First-principles data

Within ωB97X-D3(BJ), gaseous Mg(SiH3)2 (name: bis(silyl)magnesium) is found to have a r(Mg-Si) (center to ligand) of 2.560 angstrom and a Si-Mg-Si bond angle of 180 degrees.